Computed values

Crystal; Case; Theory; Remark; Result
GaMe3 adsorbed on Si0.5Ge0.5(100)-(2×1), with one Cl on each dimer atom; undissociated, 0.82 molecules/nm²; r2SCAN+rVV10; "one random arrangement of the alloy; at best metastable, as a reacted form is lower in r2SCAN+rVV10"; shortest nonbonded distance from adsorbate Ga to surface Cl 2.94 Å
Rh(111) with 1.0×10¹⁴ Cl/cm² on its terrace; etch step *Rh + *Cl → RhCl(g) (the Rh is an adatom, and takes Cl from the terrace), surface unit cell of 0.99 nm²; r2SCAN+rVV10; "not checked against measurements; its electronic state is in doubt; r2SCAN+rVV10's magnetism here may be an artefact; the open-shell product is less sure"; overall barrier (largest rise from any state to a later one, desorption included) 4.25 eV
Al0.67Sc0.33N (wurtzite), Y content 8.33% of cation sites; (0001) epitaxial film, -3% biaxial strain, alloy modeled by one Al28Sc16Y4N48 SQS; r2SCAN+rVV10; -; "mean Bader charge of Al 2.49 e; mean Bader charge of Sc 1.86 e; mean Bader charge of Y 1.94 e; mean Bader charge of N -2.24 e"
Co at the coincidence interface of Rh(111) with Ti-terminated TiN(111); one solute atom per 1.00 nm², matched at 16:13 surface cells, rotated by 13.9°, TiN strained by -0.4% and -0.4%; RPBE; "the same calculation in r2SCAN missed its lab check; an idealized interface, with no sites tried inside the TiN; the conductor would break within itself first"; Rice-Wang change in the work of separation per solute atom (negative if embrittling) (solute on the TiN fracture surface) 0.31 eV
bare Mo(110) slab; inhibitor layer of p-toluidine (bound by toluidine → C7H8N* + ½ H2), 1.54 nm² surface unit cell; optB88-vdW//r2SCAN+rVV10; r2SCAN+rVV10 missed its lab check on layers' densities and losses; saturation coverage (until sites run out or further molecules gain over 2.0 eV less than the first) 2.0 molecules per nm²
gaseous Co(EtCp)H; name: (ethylcyclopentadienyl)hydridocobalt; binary-encounter-Bethe (BEB) theory on Hartree-Fock orbitals with an ωB97M-V threshold; "not checked against measurements; its ionization threshold is unsure; Hartree-Fock's electronic state may differ from DFT's"; "total electron-impact ionization cross section at 10 eV 0.454 Å²; total electron-impact ionization cross section at 12 eV 1.38 Å²; total electron-impact ionization cross section at 15 eV 3.05 Å²; total electron-impact ionization cross section at 20 eV 6.78 Å²; total electron-impact ionization cross section at 30 eV 12.5 Å²; total electron-impact ionization cross section at 50 eV 17.4 Å²"
interstitial oxygen in amorphous InGaZnO4; at a site where it rests at charge 0 as a peroxide ion, with O bonded to Ga at 1.86 Å, and O bonded to Zn at 2.01 Å, In at 2.15 Å, Fermi level at the conduction band minimum, against ½O2; DD-PBE0; "a learned potential made the glass; not checked against measurements, and a related check on crystals missed; a single hole may be bound too weakly; one site in one model"; formation energy (charge -1) -0.12 eV
interstitial oxygen in amorphous gallium zinc oxide (Ga:Zn = 2:1); site hosting a peroxo group at defect charge 0, each O bound to two Ga (2.06, 2.22 Å for one and 1.95, 2.08 Å for the other), Fermi level at the bottom of the conduction band, with respect to 1/2 O2; DD-PBE0; "a learned potential made the glass; not checked against measurements, and a related check on crystals missed; one site in one model"; "formation energy (charge 0) 1.31 eV; formation energy (charge -2) -2.67 eV"